## Bi2GeTeO8 in P-1
r²SCAN, of the electrons alone, at long wavelengths results
refractive index: 2.279
birefringence: 0.102

## MgZrTa2O8 in C2/c
r²SCAN, of the electrons alone, at long wavelengths results
refractive index: 2.111
birefringence: 0.099

## NaSiO4H3 in R-3, rhombohedral
r²SCAN, of the electrons alone, at long wavelengths results
refractive index: 1.515
birefringence: 0.014

## KHg4Ga5S12 in P1
r²SCAN, of the electrons alone, at long wavelengths results
refractive index: 2.429
birefringence: 0.023

## Sc2Ba3O5F2 in I4/mmm, tetragonal
HSE06, of the electrons alone, at long wavelengths results
refractive index: 1.850
birefringence: 0.078

## Ga3Sc2Lu3O12 garnet
r²SCAN, of the electrons alone, at long wavelengths results
refractive index: 1.988
birefringence: 0.000

## GaAlB2O6 in R-3, rhombohedral
r²SCAN, of the electrons alone, at long wavelengths results
refractive index: 1.803
birefringence: 0.084

## X1-La2SiO5
r²SCAN, of the electrons alone, at long wavelengths results
refractive index: 1.906
birefringence: 0.041
expt.: refractive index = 1.855 (at 589 nm, middle principal value)

## ZrHf4Pb5O15 in R3m, rhombohedral
r²SCAN, of the electrons alone, at long wavelengths results
refractive index: 2.309
birefringence: 0.040

## CaBaCs4H8 in Cmmm, orthorhombic
r²SCAN, of the electrons alone, at long wavelengths results
refractive index: 1.726
birefringence: 0.002

## TaHfLuO6 in P2_12_12_1, orthorhombic
HSE06, of the electrons alone, at long wavelengths results
refractive index: 2.056
birefringence: 0.030

## BeSiN2 in Pna2_1, orthorhombic
HSE06, of the electrons alone, at long wavelengths results
refractive index: 2.060
birefringence: 0.017

## wolframite-type ScTaO4 in P2/c
r²SCAN, of the electrons alone, at long wavelengths results
refractive index: 2.159
birefringence: 0.099

## Ti5Sc3BiO16 in C2/m, monoclinic
r²SCAN, of the electrons alone, at long wavelengths results
refractive index: 2.284
birefringence: 0.062

## WLuN3 in C2/c, monoclinic
r²SCAN, of the electrons alone, at long wavelengths results
refractive index: 2.571
birefringence: 0.140

## Ba2K2Te3 in I2_13, cubic
r²SCAN, of the electrons alone, at long wavelengths results
refractive index: 2.237
birefringence: 0.000

## Na5O3H in Cmc2_1, orthorhombic
r²SCAN, of the electrons alone, at long wavelengths results
refractive index: 1.619
birefringence: 0.014

## Ag15Ge2P15N32 in P1, triclinic
r²SCANh, of the electrons alone, at long wavelengths results
refractive index: 2.340
birefringence: 0.049

## orthorhombic perovskite AlScO3
r²SCAN0, of the electrons alone, at long wavelengths results
refractive index: 1.924
birefringence: 0.044

## HfGeO4 in I41md
r²SCAN, of the electrons alone, at long wavelengths results
refractive index: 2.092
birefringence: 0.096

## Sc2O3 in R-3c
HSE06, of the electrons alone, at long wavelengths results
refractive index: 2.011
birefringence: 0.058
expt.: Sc2O3 (Ia-3): refractive index = 1.88 (at 550 nm)